| Crystal | Symmetry | Method | Largest local spin magnetic moment μ_spin [μ_B] |
|---|---|---|---|
| KLi₄VO₅ | P1̄, no. 2 | r2SCAN | 0.000 |